Simulation summary

r2SCAN run on F1 La1 Mn1 Si1 [R3̄m] finished: ΔEf = -1.75 eV atom⁻¹